DFT results

1. TaRhPt2 [P4/mmm, #123]: r2SCAN resistivity from phonons at 300 K (in the basal plane) 14.19 μΩ cm, resistivity from phonons at 300 K (along c) 9.874 μΩ cm, electron-phonon coupling constant λ 0.109, electrons' mean free path at 300 K 55.48 nm
2. PtAu [P4/mmm, #123], 3 + 3 superlattice: r2SCAN resistivity from phonons at 300 K (in the basal plane) 18.72 μΩ cm, resistivity from phonons at 300 K (along c) 29.49 μΩ cm, electron-phonon coupling constant λ 0.912, electrons' mean free path at 300 K 6.171 nm; vs lab value: Au0.5Pt0.5 (alloy): resistivity 43.5 μΩ cm (quenched single-phase solid solution, approximate maximum near 50% Au)
3. zirconium monogermanide [P6_3/mmc, #194]: PBEsol resistivity from phonons at 300 K (in the basal plane) 31.10 μΩ cm, resistivity from phonons at 300 K (along c) 22.65 μΩ cm, electron-phonon coupling constant λ 0.246, electrons' mean free path at 300 K 10.09 nm; vs lab value: ZrGe (Pnma): resistivity 61.8 μΩ cm (298 K)
4. Pt3Au2 [P-3m1]: r2SCAN resistivity from phonons at 300 K (in the basal plane) 10.37 μΩ cm, resistivity from phonons at 300 K (along c) 13.63 μΩ cm, electron-phonon coupling constant λ 0.445, electrons' mean free path at 300 K 7.226 nm
5. SrRhAl4Si2 [P4/mmm, #123]: r2SCAN resistivity from phonons at 300 K (in the basal plane) 23.32 μΩ cm, resistivity from phonons at 300 K (along c) 37.90 μΩ cm, electron-phonon coupling constant λ 0.308, electrons' mean free path at 300 K 11.51 nm
6. Ta2NbWC2 [P3m1, #156]: r2SCAN resistivity from phonons at 300 K (in the basal plane) 18.76 μΩ cm, resistivity from phonons at 300 K (along c) 15.16 μΩ cm, electron-phonon coupling constant λ 0.366, electrons' mean free path at 300 K 9.474 nm
7. NiCo2Si2 [P3m1]: r2SCAN resistivity from phonons at 300 K (in the basal plane) 14.16 μΩ cm, resistivity from phonons at 300 K (along c) 25.66 μΩ cm, electron-phonon coupling constant λ 0.267, electrons' mean free path at 300 K 6.981 nm
8. YCoNiB2 [I-4m2, #119]: r2SCAN resistivity from phonons at 300 K (in the basal plane) 19.92 μΩ cm, resistivity from phonons at 300 K (along c) 13.82 μΩ cm, electron-phonon coupling constant λ 0.329, electrons' mean free path at 300 K 8.362 nm
9. SrZnSi3 [I4mm, #107]: r2SCAN resistivity from phonons at 300 K (in the basal plane) 13.97 μΩ cm, resistivity from phonons at 300 K (along c) 124.7 μΩ cm, electron-phonon coupling constant λ 0.714, electrons' mean free path at 300 K 6.992 nm
10. VNiGa [I4mm]: r2SCAN resistivity from phonons at 300 K (in the basal plane) 26.25 μΩ cm, resistivity from phonons at 300 K (along c) 17.85 μΩ cm, electron-phonon coupling constant λ 0.371, electrons' mean free path at 300 K 7.910 nm
11. Sc3Zn2In [P4/mmm]: r2SCAN resistivity from phonons at 300 K (in the basal plane) 22.79 μΩ cm, resistivity from phonons at 300 K (along c) 42.98 μΩ cm, electron-phonon coupling constant λ 0.189, electrons' mean free path at 300 K 7.120 nm
12. Ta2TiN3 [P-62c]: r2SCAN resistivity from phonons at 300 K (in the basal plane) 30.96 μΩ cm, resistivity from phonons at 300 K (along c) 20.14 μΩ cm, electron-phonon coupling constant λ 0.361, electrons' mean free path at 300 K 8.247 nm